Calculated properties

formula; case; functional; remark; initial-state ΔBE(In 1s) vs. the In mean in the defect-free film [eV]; initial-state In 1s core-level shift (CLS) from the same atom's binding energy in the pristine structure [eV]
amorphous mixed oxide of indium, gallium and zinc in the atomic proportions 1:4:1; "In atom (bonded to 6 O; 3.37 Å from the defect) at an O vacancy holding one H (charge -1; as H on metal; the missing O was bonded to 1 In, 1 Ga and 2 Zn; nearest metals Zn at 1.9 Å, Zn at 2.0 Å, Ga at 2.2 Å, In at 2.2 Å and Ga at 3.4 Å)"; DFT-r2SCAN; "not checked against measurements; a learned potential made the glass; metals trap two of the electrons, and in HSE06 such forms are almost never as stable as charge +1; includes a lasting rearrangement of the glass; without the cell's charged background, about 0.2 eV higher per unit of positive charge; with the core hole its sign may differ"; 0.25; -0.05
amorphous In-Ga oxide (In:Ga = 1:1); "In atom (bonded to 5 O; 3.61 Å from the defect) at an O vacancy (charge 0; the missing O was bonded to 3 Ga; nearest metals Ga at 1.5 Å, Ga at 1.6 Å, Ga at 2.4 Å, In at 3.4 Å and Ga at 3.4 Å)"; DFT-r2SCAN; "not checked against measurements; a learned potential made the glass; with the core hole its sign may differ"; 0.05; 0.12
a-In-Zn-O (cation ratio In:Zn = 2:1); "In atom (bonded to 5 O; 2.19 Å from the defect) at an O vacancy (charge +2; the missing O was bonded to 2 In and 2 Zn; nearest metals Zn at 2.0 Å, In at 2.2 Å, Zn at 2.3 Å, In at 2.4 Å and In at 3.6 Å)"; DFT-r2SCAN; "not checked against measurements; a learned potential made the glass; includes a lasting rearrangement of the glass; without the cell's charged background, about 0.2 eV higher per unit of positive charge; with the core hole its sign may differ"; 0.22; -0.01
amorphous mixed oxide of indium, gallium and zinc in the atomic proportions 1:1:2; "In atom (bonded to 6 O; 3.23 Å from the defect) at an O vacancy with one H 2.1 Å away (charge -1; as H on metal; the missing O was bonded to 1 Ga and 3 Zn; the metals nearest to the vacant site are Ga at 1.5 Å, Zn at 1.7 Å, Zn at 1.8 Å, Zn at 2.0 Å and Zn at 3.3 Å)"; DFT-r2SCAN; "not checked against measurements; a learned potential made the glass; it may ionize in a larger cell; metals trap two of the electrons, and in HSE06 such forms are almost never as stable as charge +1; without the cell's charged background, about 0.2 eV higher per unit of positive charge; with the core hole its sign may differ"; -0.08; 0.05
a-In-Ga-O (cation ratio In:Ga = 1:2); "In atom (bonded to 5 O; 3.81 Å from the defect) at an O vacancy with one H 3.6 Å away (charge -1; as H on metal; the missing O was bonded to 1 In and 2 Ga; the metals nearest to the vacant site are In at 1.5 Å, Ga at 1.7 Å, In at 2.5 Å, Ga at 3.0 Å and Ga at 3.3 Å)"; DFT-r2SCAN; "not checked against measurements; a learned potential made the glass; metals trap two of the electrons, and in HSE06 such forms are almost never as stable as charge +1; without the cell's charged background, about 0.2 eV higher per unit of positive charge; with the core hole its sign may differ"; 0.05; -0.01
a-In-Zn-O (cation ratio In:Zn = 1:1); "In atom (bonded to 6 O; 2.59 Å from the defect) at an O vacancy holding two H (charge +2; as one H on metal and a hydroxyl; the missing O was bonded to 2 In and 2 Zn; nearest metals Zn at 1.9 Å, In at 2.1 Å, Zn at 2.6 Å, In at 3.0 Å and In at 3.6 Å)"; DFT-r2SCAN; "not checked against measurements; a learned potential made the glass; without the cell's charged background, about 0.2 eV higher per unit of positive charge; with the core hole its sign may differ"; 0.22; -0.28
amorphous mixed oxide of indium, gallium and zinc in the atomic proportions 2:1:2; "In atom (with a share of the trapped electrons; neighbours O at 2.28, 2.29, 2.34 and 2.42 Å; H at 2.30 Å; nearest metal Zn at 2.81 Å; 1.68 Å from the defect) at an O vacancy with one H 2.1 Å away (charge -1; as H on metal; the missing O was bonded to 3 In and 1 Zn; the metals nearest to the vacant site are Zn at 1.7 Å, In at 1.7 Å, In at 2.1 Å, In at 2.6 Å and Zn at 3.6 Å)"; DFT-r2SCAN; "not checked against measurements; a learned potential made the glass; it may ionize in a larger cell; metals trap two of the electrons, and in HSE06 such forms are almost never as stable as charge +1; without the cell's charged background, about 0.2 eV higher per unit of positive charge; with the core hole its sign may differ"; 0.48; 0.25
a-In-Ga-O (cation ratio In:Ga = 3:1); "In atom (bonded to 6 O; 3.78 Å from the defect) at interstitial H (charge +1; as a hydroxyl; nearest metals Ga at 2.5 Å, In at 2.6 Å, In at 2.9 Å, In at 3.0 Å and In at 3.1 Å)"; DFT-r2SCAN; "not checked against measurements; a learned potential made the glass; without the cell's charged background, about 0.2 eV higher per unit of positive charge; with the core hole its sign may differ"; 0.24; 0.02
amorphous mixed oxide of indium, gallium and zinc in the atomic proportions 4:1:1; "In atom (bonded to 5 O; 3.15 Å from the defect) at an O vacancy holding one H (charge -1; as H on metal; the missing O was bonded to 4 In; nearest metals In at 1.8 Å, In at 2.1 Å, In at 2.5 Å, In at 2.5 Å and Ga at 3.4 Å)"; DFT-r2SCAN; "not checked against measurements; a learned potential made the glass; it may ionize in a larger cell; metals trap two of the electrons, and in HSE06 such forms are almost never as stable as charge +1; without the cell's charged background, about 0.2 eV higher per unit of positive charge; with the core hole its sign may differ"; 0.23; 0.22
a-In-Ga-O (cation ratio In:Ga = 1:5); "In atom (bonded to 5 O and 1 H; to 5 O without the defect; 2.33 Å from the defect) at an O vacancy holding two H (charge 0; as two H on metals; the missing O was bonded to 1 In and 2 Ga; nearest metals Ga at 2.0 Å, In at 2.0 Å, Ga at 2.4 Å, Ga at 3.0 Å and Ga at 3.2 Å)"; DFT-r2SCAN; "not checked against measurements; a learned potential made the glass; with the core hole its sign may differ"; 0.17; -0.02
amorphous mixed oxide of indium, gallium and zinc in the atomic proportions 3:1:1; "In atom (bonded to 6 O; 2.23 Å from the defect) at an O vacancy (charge +2; the missing O was bonded to 4 In; nearest metals In at 2.2 Å, In at 2.6 Å, In at 2.7 Å, In at 3.1 Å and In at 3.6 Å)"; DFT-r2SCAN; "not checked against measurements; a learned potential made the glass; without the cell's charged background, about 0.2 eV higher per unit of positive charge; with the core hole its sign may differ"; 0.23; 0.19
amorphous mixed oxide of indium, gallium and zinc in the atomic proportions 1:1:4; "In atom (bonded to 5 O; 3.03 Å from the defect) at an O vacancy holding one H (charge +1; as H on metal; the missing O was bonded to 1 In and 2 Zn; nearest metals Zn at 1.7 Å, Zn at 1.7 Å, Zn at 2.8 Å, In at 3.0 Å and In at 3.3 Å)"; DFT-r2SCAN; "not checked against measurements; a learned potential made the glass; includes a lasting rearrangement of the glass; without the cell's charged background, about 0.2 eV higher per unit of positive charge; with the core hole its sign may differ"; -0.42; -0.61
amorphous In-Ga-Zn oxide (In:Ga:Zn = 2:1:1); "In atom (bonded to 5 O; 3.95 Å from the defect) at an O vacancy (charge +2; the missing O was bonded to 2 Ga and 1 Zn; nearest metals Ga at 1.8 Å, Zn at 1.9 Å, Ga at 2.7 Å, Ga at 2.7 Å and Ga at 3.4 Å)"; DFT-r2SCAN; "not checked against measurements; a learned potential made the glass; without the cell's charged background, about 0.2 eV higher per unit of positive charge; with the core hole its sign may differ"; 0.10; 0.33
amorphous mixed oxide of indium, gallium and zinc in the atomic proportions 3:2:1; "In atom (bonded to 5 O; to 6 O without the defect; 2.33 Å from the defect) at an O vacancy (charge +2; the missing O was bonded to 3 In and 1 Zn; nearest metals In at 2.3 Å, In at 2.3 Å, Zn at 2.5 Å, In at 2.5 Å and Ga at 3.4 Å)"; DFT-r2SCAN; "not checked against measurements; a learned potential made the glass; includes a lasting rearrangement of the glass; without the cell's charged background, about 0.2 eV higher per unit of positive charge; with the core hole its sign may differ"; 0.28; 0.18
amorphous mixed oxide of indium, gallium and zinc in the atomic proportions 2:3:1; "In atom (bonded to 5 O; to 6 O without the defect; 3.16 Å from the defect) at interstitial H (charge -1; as a hydroxyl; nearest metals In at 2.6 Å, In at 2.7 Å, In at 2.7 Å, In at 2.8 Å and In at 2.9 Å)"; DFT-r2SCAN; "not checked against measurements; a learned potential made the glass; it may ionize in a larger cell; metals trap two of the electrons, and in HSE06 such forms are almost never as stable as charge +1; includes a lasting rearrangement of the glass; without the cell's charged background, about 0.2 eV higher per unit of positive charge; with the core hole its sign may differ"; -0.02; -0.05
amorphous mixed oxide of indium, gallium and zinc in the atomic proportions 4:2:3; "In atom (bonded to 6 O; 3.61 Å from the defect) at an O vacancy holding one H (charge -1; as H on metal; the missing O was bonded to 2 In and 1 Ga; nearest metals In at 1.8 Å, In at 1.8 Å, Ga at 2.1 Å, In at 3.1 Å and Ga at 3.2 Å)"; DFT-r2SCAN; "not checked against measurements; a learned potential made the glass; it may ionize in a larger cell; metals trap two of the electrons, and in HSE06 such forms are almost never as stable as charge +1; without the cell's charged background, about 0.2 eV higher per unit of positive charge; with the core hole its sign may differ"; 0.19; 0.00
amorphous mixed oxide of indium, gallium and zinc in the atomic proportions 3:1:2; "In atom (bonded to 6 O; 3.22 Å from the defect) at an O vacancy with one H 3.3 Å away (charge -1; as H on metal; the missing O was bonded to 3 In and 1 Zn; the metals nearest to the vacant site are In at 1.7 Å, In at 2.1 Å, In at 2.5 Å, In at 2.7 Å and Zn at 3.7 Å)"; DFT-r2SCAN; "not checked against measurements; a learned potential made the glass; it may ionize in a larger cell; metals trap two of the electrons, and in HSE06 such forms are almost never as stable as charge +1; without the cell's charged background, about 0.2 eV higher per unit of positive charge; with the core hole its sign may differ"; -0.53; -0.17
a-In-Ga-O (cation ratio In:Ga = 2:1); "In atom (bonded to 6 O; 2.65 Å from the defect) at an O vacancy holding two H (charge +2; as one H on metal and a hydroxyl; the missing O was bonded to 1 In and 2 Ga; nearest metals Ga at 2.0 Å, Ga at 2.1 Å, In at 2.4 Å, In at 3.0 Å and Ga at 3.7 Å)"; DFT-r2SCAN; "not checked against measurements; a learned potential made the glass; without the cell's charged background, about 0.2 eV higher per unit of positive charge; with the core hole its sign may differ"; 0.73; 0.48
amorphous mixed oxide of indium, gallium and zinc in the atomic proportions 1:2:1; "In atom (bonded to 4 O; to 5 O without the defect; 2.09 Å from the defect) at an O vacancy (charge +2; the missing O was bonded to 1 In, 1 Ga and 1 Zn; nearest metals In at 2.1 Å, Zn at 2.3 Å, Ga at 2.6 Å, Ga at 3.7 Å and Ga at 3.9 Å)"; DFT-r2SCAN; "not checked against measurements; a learned potential made the glass; without the cell's charged background, about 0.2 eV higher per unit of positive charge; with the core hole its sign may differ"; 0.37; 0.28
In2O3 with an amorphous structure; "In atom (bonded to 6 O; 3.53 Å from the defect) at an O vacancy (charge 0; the missing O was bonded to 4 In; nearest metals In at 2.0 Å, In at 2.2 Å, In at 2.5 Å, In at 2.5 Å and In at 3.4 Å)"; DFT-r2SCAN; "not checked against measurements; a learned potential made the glass; it may ionize in a larger cell; with the core hole its sign may differ"; -0.01; -0.04
amorphous mixed oxide of indium, gallium and zinc in the atomic proportions 5:1:6; "In atom (with a share of the trapped electrons; neighbours O at 2.10, 2.14 and 2.30 Å; nearest metal Zn at 2.93 Å; 1.77 Å from the defect) at an O vacancy (charge 0; the missing O was bonded to 1 In and 3 Zn; nearest metals In at 1.8 Å, Zn at 1.9 Å, Zn at 2.1 Å, Zn at 2.7 Å and Zn at 3.7 Å)"; DFT-r2SCAN; "not checked against measurements; a learned potential made the glass; with the core hole its sign may differ"; 0.54; 0.00
amorphous In-Zn oxide (In:Zn = 1:3); "In atom (bonded to 5 O; to 6 O without the defect; 2.69 Å from the defect) at an O vacancy holding one H (charge +1; as H on metal; the missing O was bonded to 3 In and 1 Zn; nearest metals In at 2.0 Å, In at 2.3 Å, Zn at 2.6 Å, In at 2.7 Å and In at 3.6 Å)"; DFT-r2SCAN; "not checked against measurements; a learned potential made the glass; without the cell's charged background, about 0.2 eV higher per unit of positive charge; with the core hole its sign may differ"; 0.16; 0.17
amorphous mixed oxide of indium, gallium and zinc in the atomic proportions 10:1:1; "In atom (bonded to 5 O; 3.89 Å from the defect) at an O vacancy with one H 3.6 Å away (charge -1; as H on metal; the missing O was bonded to 3 In and 1 Zn; the metals nearest to the vacant site are In at 1.7 Å, In at 2.0 Å, In at 2.3 Å, In at 3.5 Å and In at 3.9 Å)"; DFT-r2SCAN; "not checked against measurements; a learned potential made the glass; it may ionize in a larger cell; metals trap two of the electrons, and in HSE06 such forms are almost never as stable as charge +1; without the cell's charged background, about 0.2 eV higher per unit of positive charge; with the core hole its sign may differ"; -0.22; 0.14
InGaZnO4 with an amorphous structure; "In atom (with a share of the trapped electrons; neighbours O at 2.23, 2.23, 2.25 and 2.41 Å; nearest metal In at 2.98 Å; 1.84 Å from the defect) at an O vacancy holding one H (charge -1; as H on metal; the missing O was bonded to 3 In; nearest metals In at 1.7 Å, In at 1.8 Å, In at 2.2 Å, Zn at 3.1 Å and In at 3.2 Å)"; DFT-r2SCAN; "not checked against measurements; a learned potential made the glass; it may ionize in a larger cell; metals trap two of the electrons, and in HSE06 such forms are almost never as stable as charge +1; without the cell's charged background, about 0.2 eV higher per unit of positive charge; with the core hole its sign may differ"; 0.15; -0.10